Calculated properties

HfPtGe (P31m), neutral H interstitial, 27-atom cell by DFT (r2SCAN) → displacement d_max of the most displaced host atom 0.165 angstrom
Rb2OsF6 (P-3m1, No. 164), point defect F_{i} (q = 0), supercell of 27 atoms by DFT (r2SCAN) → displacement d_max of the most displaced host atom 1.498 angstrom
In2GaAs3 (P2_1, No. 4), point defect As_{i} (q = 0), supercell of 24 atoms by DFT (r2SCAN) → displacement d_max of the most displaced host atom 1.357 angstrom
Ti6BP2 (P-62m, No. 189), point defect H_{i} (q = 0), supercell of 27 atoms by DFT (r2SCAN) → displacement d_max of the most displaced host atom 0.080 angstrom